Q: What does r²SCAN give for CsSnSe3 (space group #2)?
A: The shear modulus is 7 GPa and the Young's modulus is 18 GPa.

Task: estimate the r2SCAN+rVV10 result for SrPdIn2 (space group #63).
Answer: shear modulus 27 GPa and Young's modulus 71 GPa

Task: estimate the r²SCAN result for CuSe6Cl2 (space group #2).
Answer: shear modulus 7 GPa and Young's modulus 19 GPa

Q: What does r²SCAN give for Gd2AgAl3 (space group #25)?
A: The shear modulus is 53 GPa and the Young's modulus is 128 GPa.